Computed values

Calculations on an adlayer of CHC on silicon-terminated RhSi (011) of MnP prototype (lattice constants b < a < c) (1.58 nm² cell) with r²SCAN+rVV10//rev-vdW-DF2 (remark: not checked against measurements; the surface itself rearranges; at best metastable in rev-vdW-DF2) yield a mean formation energy per adsorbate (12.6 per nm², against CH4(g) and H2(g)) of 4.73 eV.

With r²SCAN+rVV10//rev-vdW-DF2, we obtain for an adlayer of Cp on Si-terminated tetragonal WSi2(112) (1.24 nm² cell) (remark: not checked against measurements; the surface itself rearranges; a forced packing, past saturation) a mean formation energy per adsorbate (5.6 per nm², against CH4(g) and H2(g)) of 6.53 eV and a mean formation energy per adsorbate (6.4 per nm², against CH4(g) and H2(g)) of 7.06 eV.

Calculations on an adlayer of EtCp on Si-terminated CoSi2(111) (1.12 nm² cell) with RPBE//rev-vdW-DF2 (remark: not checked against measurements; the surface itself rearranges; the thin slab's top layer has slid) yield a mean formation energy per adsorbate (4.5 per nm², against CH4(g) and H2(g)) of 9.23 eV.

With optB88-vdW//rev-vdW-DF2, we obtain for C adatom layer on RhAl(110) terminated by both Al and Rh atoms (1.01 nm² cell) (remark: not checked against measurements) a mean formation energy per adsorbate (1.0 per nm², against CH4(g) and H2(g)) of 2.81 eV, a mean formation energy per adsorbate (4.0 per nm², against CH4(g) and H2(g)) of 2.99 eV and a mean formation energy per adsorbate (5.9 per nm², against CH4(g) and H2(g)) of 3.22 eV.